First-principles data

ordered Ge1.5Sn1.5N4 (P-6, #174), +2.4% biaxial strain in the (0001) plane, other dimensions held by PBE → ⟨d_NN⟩ 1.934 angstrom, smallest first-neighbour distance of germanium 1.874 angstrom, maximum distance from Ge to its first-shell neighbors 1.923 angstrom
MoTiSr2O6 (I4/m, #87), +2% biaxial strain in the (110) plane, other dimensions held by PBEsol → ⟨d_NN⟩ 2.140 angstrom, smallest first-neighbour distance of molybdenum 1.963 angstrom, maximum distance from Mo to its first-shell neighbors 1.995 angstrom
VS2 (vanadium disulfide), nanosheet, +2.4% biaxial strain in its plane by PBEsol → ⟨d_NN⟩ 2.347 angstrom, vertical height h between the lowest and highest atoms 2.894 angstrom, smallest first-neighbour distance of vanadium 2.347 angstrom, maximum distance from V to its first-shell neighbors 2.347 angstrom
ordered Mg0.5Zn0.5O (P-4m2, #115), +1.8% shear strain between [110] and [001] by PBEsol → ⟨d_NN⟩ 1.969 angstrom, smallest first-neighbour distance of magnesium 1.965 angstrom, maximum distance from Mg to its first-shell neighbors 1.984 angstrom